First-principles data

formula, symmetry, theory, result
perovskite CrDyO3, -, r2SCAN+U, "Λ50 (r2SCAN+U phonon BTE, 300 K) 92.1 nm; four-phonon scattering fraction for heat-carrying modes at 300 K from the Boltzmann transport equation with r2SCAN+U 6.9 %"
cubic Mo2MgO4, #227, r2SCAN+U, "Λ50 (r2SCAN+U phonon BTE, 300 K) 166.7 nm; four-phonon scattering fraction for heat-carrying modes at 300 K from the Boltzmann transport equation with r2SCAN+U 19.0 %; relative increase in r²SCAN+U κph at T = 300 K with isotope scattering switched off 8.2 %"
K2NiO2, I4/mmm, r2SCAN+U, "Λ50 (r2SCAN+U phonon BTE, 300 K) 12.3 nm; four-phonon scattering fraction for heat-carrying modes at 300 K from the Boltzmann transport equation with r2SCAN+U 19.0 %"
CuNb2O6, Pbcn, r2SCAN+U, "Λ50 (r2SCAN+U phonon BTE, 300 K) 19.6 nm; four-phonon scattering fraction for heat-carrying modes at 300 K from the Boltzmann transport equation with r2SCAN+U 6.9 %"